DFT results

chlorine-passivated silicon (001) 2×1 surface at +3.0% strain parallel to the surface, reaction SiCl2(g) + Cl* → SiCl3* (insertion in a surface bond) at a surface Si atom, surface cell area 2.51 nm² by r2SCAN+rVV10 -> Si-Si bond length of the newly formed bond in the product 2.35 angstrom, formed Si-Cl bond length in the final state (FS) 2.05 angstrom